Simulation summary

r2SCAN gives the point defect Ga_Ge (site 2 of 7) in Ge₇Si (space group P3m1) (3.57% Ga substitution) a cell parameter a of 3.975 Å, a cell parameter along the c axis of 13.09 Å, an average bond length at the dopant site (4 nearest neighbors) of 2.421 Å and a relative change in volume per atom of -0.017 %. PBEsol predicts that CaCoAuAl9 (space group P-6m2) has a cell parameter a of 8.042 Å and a cell parameter along the c axis of 3.876 Å. PBE predicts that the point defect Be_Cu in MgCuAs (space group P4/nmm) (sublattice concentration 1/8) has a cell parameter a of 3.998 Å, a cell parameter along the c axis of 6.356 Å, an average bond length at the dopant site (12 nearest neighbors) of 2.740 Å and a relative change in volume per atom of -0.036 %. PBEsol predicts that Ge substituting for Ga in In3AlGa2P3As3 (space group Cm) (1 in 8) has a cell parameter a of 7.060 Å, a lattice parameter b of 12.28 Å, a cell parameter along the c axis of 7.091 Å, an average bond length at the dopant site (4 nearest neighbors) of 2.498 Å and a relative change in volume per atom of 0.631 %. PBE gives Ni₂PI (space group Cm) a cell parameter a of 6.522 Å, a lattice parameter b of 3.714 Å, a cell parameter along the c axis of 6.113 Å, a crystallographic density Dx of 6.250 g/cm³, a mean nearest-neighbour distance of 2.316 Å and a conventional unit-cell parameter β of 99.03 degrees. PBE gives LaZr3Si4 (space group Pm) (under -0.75% of biaxial strain in the (001) plane (on the ordered crystal's own axes)) a cell parameter a of 5.474 Å, a lattice parameter b of 3.797 Å and a cell parameter along the c axis of 7.509 Å. PBE predicts that ZnTe (space group Imm2) ((110) biaxial strain, ε∥ = -3%) has a cell parameter a of 4.239 Å, a lattice parameter b of 4.447 Å and a cell parameter along the c axis of 5.995 Å. PBE predicts that zinc-blende CdSe (space group F-43m) has a cell parameter a of 6.184 Å, a crystallographic density Dx of 5.375 g/cm³, a mean nearest-neighbour distance of 2.678 Å and a mean nearest-neighbour (NN) distance of selenium for a coordination number of 4 of 2.678 Å. When it is measured, a = 6.06 Å (zincblende, 300 K) and the density is 5.66 g/cm³ (zinc blende). PBE+D3(BJ) predicts that NbSnS4 (space group C2/m) has a cell parameter a of 23.18 Å, a lattice parameter b of 3.507 Å, a cell parameter along the c axis of 6.442 Å, a crystallographic density Dx of 4.475 g/cm³, a mean nearest-neighbour distance of 2.486 Å and a conventional unit-cell parameter β of 105.6 degrees. r²SCAN+D3(BJ) predicts that I substituting for Se (site 6 of 7) in Ta2W2Se7Te (space group P1) (1 in 14) has a cell parameter a of 3.412 Å, a lattice parameter b of 5.903 Å, an average bond length at the dopant site (3 nearest neighbors) of 2.785 Å and a relative change in volume per atom of 1.460 %. PBEsol predicts that the point defect Pb_Cd in AuCdSn₂ (space group P-3m1) (sublattice concentration 1/9) has a cell parameter a of 4.476 Å, a cell parameter along the c axis of 5.721 Å, an average bond length at the dopant site (8 nearest neighbors) of 3.128 Å and a relative change in volume per atom of 1.587 %. PBE predicts that Pd substituting for Ni in Ni (space group Fm-3m) (1 in 27) has a cell parameter a of 3.539 Å, an average bond length at the dopant site (12 nearest neighbors) of 2.541 Å and a relative change in volume per atom of 1.738 %.